At the r2SCAN+rVV10 level, the ligand transfer F* + Al(NMe2)3 → NMe2* + AlF(NMe2)2, which hands NMe2 to a top Zn atom (originally bonded to 4 F and 1 O) on fluorinated ZnO(10-10) in the wurtzite structure, 11.9×10¹⁴ F/cm² (1.34 nm² cell) (remark: not checked against measurements; its electronic state is in doubt; the surface is metastable, as it has a lower form) shows an adsorption energy of the unreacted molecule (negative = exothermic) of -2.54 eV, a reaction energy from the separated reactants to the adsorbed products, before desorption of -2.77 eV and a desorption energy of the product molecule of 1.69 eV.

At the rev-vdW-DF2//r2SCAN+rVV10 level, the etch step (*Ge)2(*GeCl)GeCl + H2O(g) → (*Ge)2GeCl(OH) + *GeHCl (H2O breaking the Ge-Ge dimer bond) on (2×1)-reconstructed Ge(100) surface with each dimer atom capped by a single Cl (1.28 nm² cell) (remark: not checked against measurements) shows an adsorption energy of the pre-reaction complex (negative if exothermic) of -0.53 eV.